Calculated properties

compound  symmetry  method  result
YCuTe2  P3m1  PBEsol  min. optical phonon freq. at Γ (imag. as negative) 70.80 cm-1
ordered CsAuBr1.5Cl1.5  Fmm2  PET-OMAD-S (machine-learned potential)  E_f -1.05 eV atom⁻¹